DFT results

HSE06 gives a (100) thin film of CoIr$_{2}$Ru (~8 Å slab cut parallel to the {110} planes of the tetragonal parent structure) a net magnetization of 1.0 μB/atom.

PBEsol predicts that CoH$_{6}$LiNa$_{2}$ (P$\bar{3}$m1) has an atomic volume of 10 Å3/atom.

optPBE-vdW gives TaSnPt2Se8 (Pm) an electronic density of states near the Fermi level (within about 0.4 eV) of 0.263 states/eV per atom.

PBEsol predicts that a neutral Ti vacancy in TiWSi (Pnma) (24-atom cell, from the pure elements) has an E$_{form}$ of 3.8 eV.

r2SCAN predicts that neutral Pd on the Au site (PdAu) in Au$_{6}$Ba$_{2}$PdSi (R$\bar{3}$m) (30-atom host supercell) has an average outward movement of the atoms coordinating the defect site of -0.064 angstrom and a maximum host-atom displacement Δr$_{max}$ of 0.153 angstrom.

optB88-vdW gives Sn substituting for Ir in Mo3Ir (Pm-3n) (1 in 8) (remark: doubtful: it includes the strain energy of another functional's geometry) a substitution energy of 0.9 eV.

WC gives the (101) NbRh surface (P4/mmm) (6.8 Å slab) a calculated E$_{gap}$ of 0.0 eV. When bulk NbRh (L1_0, P4/mmm) is measured, the band gap is 0 eV (a metal, no gap).

PBEsol gives a neutral vacant Pd site (VPd) in Ag$_{4}$BaPd$_{2}$ (I4/mmm) (relative to the pure elements, supercell of 28 atoms) an E$_{form}$ of 1.7 eV.

r2SCAN predicts that I substituting for Se in TiSe (P-6m2) (1 in 18) has a substitution energy of 2.6 eV.

HSE06 gives a (100) thin film of BMo (around 8 Å in thickness) an electronic density of states near the Fermi level (within about 0.2 eV) of 0.485 states/eV per atom.

PBEsol gives the (001) BiIn$_{2}$Sr surface (Pmmn) (15.2 Å slab) a workfunction of 3.4 eV.

GW (G₀W₀@r2SCAN) predicts that the (100) K$_{2}$MgSnTe$_{4}$ surface (I$\bar{4}$2m) (8.6 Å slab) has a calculated minimum direct band gap of 3.617 eV.